{"compound": "wurtzite Al0.67Sc0.33N(0001) film sandwiched between two Mo(110) electrodes under short-circuit boundary conditions", "system": "8 cation planes thick, ordered alloy with zigzag chains of the rarer cation, bcc Mo strained to fit the film, abrupt single-domain model, with 1 N added for each outermost cation at its top interface, polarized toward the top interface, at the interface that the polarization points away from", "method": "r2SCAN+rVV10", "remark": "not checked against measurements", "areal density of N(film)–Mo(electrode) contacts [per nm²]": 19.3, "shortest N(film)–Mo(electrode) distance [angstrom]": 2.06, "mean separation of film N and electrode Mo atoms in contact across the interface [angstrom]": 2.32, "areal density of Al(film)–Mo(electrode) contacts [per nm²]": 14.5, "shortest Al(film)–Mo(electrode) distance [angstrom]": 2.66, "mean separation of film Al and electrode Mo atoms in contact across the interface [angstrom]": 2.96}